OFR2 predicts that the (110) facet of AuCu4 in I4/mmm (5.8-Å-thick slab) has a calculated energy gap of 0.00 eV.
r²SCAN predicts that the (010) facet of InAlTe3 in P21/c (16.2-Å-thick slab) has a ⟨dNN⟩ of 2.638 Å, a distance between the top and bottom atomic planes of the slab of 15.72 Å and a minimum nearest-neighbour distance of 2.515 Å.